| compound | symmetry | system | method | remark | result |
|---|---|---|---|---|---|
| In-Zn-O in the amorphous phase (In:Zn at. ratio 1:5) | - | Zn atom (bonded to 4 O; to 5 O without the defect; 2.12 Å from the defect) at an O vacancy (charge 0; the missing O was bonded to 1 In and 3 Zn; nearest metals Zn at 1.7 Å, Zn at 1.8 Å, Zn at 2.1 Å, In at 2.2 Å and Zn at 2.9 Å) | r²SCAN | not checked against measurements; a learned potential made the glass; it may ionize in a larger cell; with the core hole its sign may differ | initial-state ΔBE(Zn 1s) vs. the Zn mean in the defect-free film 1.00 eV; Zn 1s binding energy shift without final-state effects, relative to the same atom in the absence of the defect 0.41 eV |
| alpha-alumina | - | rhodium dopant on an aluminum site, spin magnetic moments of 1 and 2 μB in charge states -1 and -2, respectively | HISS | the carrier changes its orbital on the way; such barriers missed their lab check, and real ones can be far lower | height of the crossing point above the initial-state minimum in the configuration coordinate diagram, electron capture at q = -1 0.12 eV; Marcus barrier height for electron trapping at the defect with charge -1 0.13 eV |
| SiCl4 adsorbed on hydroxylated β-Ga2O3(010), with 5.8 terminal OH and 5.8 bridging OH per nm² | - | coverage 0.73 per nm², intact | rev-vdW-DF2//r2SCAN+rVV10 | not checked against measurements; at best metastable, as a reacted form is lower in r2SCAN+rVV10; a bond of the surface opens | binding energy to the surface (negative if bound) -0.85 eV |
| Lu2Au | Pnma, No. 62 | r²SCAN geometry, b < a < c setting | GGA-PBEsol | - | Sharvin conductance per unit area through the (001) plane 0.230 ×10¹⁵ S/m²; Sharvin conductance per unit area through the (100) plane 0.219 ×10¹⁵ S/m²; Sharvin conductance per unit area through the (010) plane 0.287 ×10¹⁵ S/m²; Sharvin conductance per unit area through the (110) plane 0.280 ×10¹⁵ S/m²; Sharvin conductance per unit area through the (101) plane 0.230 ×10¹⁵ S/m²; Sharvin conductance per unit area through the (011) plane 0.280 ×10¹⁵ S/m² |
| gas-phase dissociative electron attachment e⁻ + SiCl3(NMe2) → SiCl3⁻ + NMe2 | - | - | r2SCAN-D4//ωB97X-D3(BJ) | not checked against measurements | 0 K thermochemical threshold energy 1.08 eV |
| wurtzite AlN with Be on 12.5% of the cation sites and Zr on 12.5% of the cation sites | - | stress-free, one quasi-random Al36Be6Zr6N48 cell, single domain | HSE06 | not checked against measurements; linear only in small strains | piezoelectric constant e31 -0.74 C m⁻²; piezoelectric constant e15 -0.21 C m⁻²; effective thin-film piezoelectric coefficient e31,f -1.42 C m⁻² |
| gaseous PbMe2 | - | name: dimethyllead | ωB97M-V//ωB97X-D3(BJ) | - | cation relaxation energy (E_relaxed − E_neutral geometry) -0.34 eV; E(anion, optimized) − E(anion, neutral geometry) -0.06 eV |
| P42/nmc tetragonal Hf0.5Zr0.5O2, Er on 18.8% of cation sites, compensating O vacancies on 4.69% of O sites | - | σ = 0, single SQS configuration, Hf13Zr13Er6O61 | r2SCAN+rVV10 | this method missed its lab check; the tetragonal cell is distorted, and is tetragonal only on average; nearer to cubic than to tetragonal | mean static k value at fixed strain 28.9; smallest principal static relative permittivity, strain-clamped 25.9; intermediate principal value of the clamped static dielectric tensor 26.3; largest principal low-frequency dielectric constant, clamped (fixed strain) 34.4 |
| fcc Ir(100) with 7.6 C atoms per nm², deposited at random and annealed | - | mean of 2 samples, 118 Å² surface cell | r²SCAN | not checked against measurements | k∥-conserving fraction of electron reflection 0.44; fraction of electrons reflected into a different band 0.34 |
| free pair of neutral scandium and tin atoms | - | ΔE = E_pair − ΣE_atom, lowest electronic state identified | scalar-relativistic CCSD(T) | not checked against measurements | E_int at R = 2.2 Å 0.266 eV; E_int at R = 2.4 Å -0.803 eV |
| bond-breaking step that turns adsorbed CH3CHCH into adsorbed CH2CHCH plus hydrogen adatom on Co/Si-terminated CoSi2(110) | - | - | RPBE//rev-vdW-DF2 | - | activation energy (Ea) relative to the adsorbed reactant state 1.10 eV |
| gas-phase reaction SeMe(SiH3) → SeMe + SiH3 | - | - | a collision-limit estimate on r2SCAN-D4//PBE0-D3(BJ) | not checked against measurements | upper bound on log10(k∞/s⁻¹) at 200 °C -14.8; upper bound on log10(k∞/s⁻¹) at 300 °C -9.2; upper bound on log10(k∞/s⁻¹) at 400 °C -5.2 |